First-principles data

crystal, space group, system, functional, remark, highest zone-center phonon [cm-1]
Ru2NbTi, "Cmcm, No. 63", -, PBEsol, without LO-TO splitting, 261
Ca4SrO5, "C2/m, No. 12", +1.6% biaxial strain in the (001) plane, PBEsol, without LO-TO splitting, 463
LaGe2TaO8, "I-4, No. 82", -, PBEsol, without LO-TO splitting, 765
In2RhMg6, "P-62m, No. 189", -, PBEsol, without LO-TO splitting, 265
ZnCuAgGeTe4, "I-4, No. 82", +1.5% biaxial strain in the (001) plane, MACE-MPA-0 (machine-learned potential), without LO-TO splitting, 188
Hg3Pt2Sr, "P6/mmm, No. 191", +1.12% shear strain between [0001] and [11-20], MACE-MPA-0 (machine-learned potential), without LO-TO splitting, 147
CuBa2O2F2, "I4/mmm, No. 139", +1.8% shear strain between [110] and [001], PBEsol, without LO-TO splitting, 541
MgPb2Sn2Se5, R3m, on the lattice of MgCd2Sn2Se5, PET-OMat-S (machine-learned potential), without LO-TO splitting, 250
Sn3GeSi6, "R3m, No. 160", +3.38% shear strain between [0001] and [11-20], PET-MAD-S 1.6+D3(BJ) (machine-learned potential), without LO-TO splitting, 468
PtRuTiHfSb2, "Cc, No. 9", -, PBEsol, without LO-TO splitting, 254
Zn7HgS7Se, "P3m1, No. 156", -, r2SCAN, without LO-TO splitting, 340
Ti2Ge, "P4/nmm, No. 129", -, PET-MAD-S 1.6 (machine-learned potential), without LO-TO splitting, 355